Calculated properties

compound	symmetry	case	theory	result
Al1 In1 O3	P63/mmc	Ge substituting for Al (Ge_Al), 1 in 6	DFT (PBE)	a 3.317 Å; c lattice constant 12.06 Å; ⟨d⟩ from the doped site to its 5 NNs 1.957 Å; relative change in mean atomic volume 2.280 %
ordered Sn0.2Ge0.8	Cm	-	DFT (PBE)	a 7.309 Å; b lattice parameter 4.218 Å; c lattice constant 17.30 Å
Ge1 P1	-	atomically thin sheet	DFT (PBE)	a 3.662 Å; b lattice parameter 21.46 Å; average nearest-neighbor distance 2.368 Å; thickness d from the bottommost to the topmost atom 4.977 Å; mean interatomic distance between phosphorus and its 3 nearest neighbouring atoms 2.376 Å
Bi1 Sb1 Te3	Cm	-	PBE+D3(BJ)	a 15.37 Å; b lattice parameter 4.278 Å; c lattice constant 9.682 Å; crystal density 7.461 g/cm³; average nearest-neighbor distance 2.943 Å; cell angle beta (conventional cell) 94.13 degrees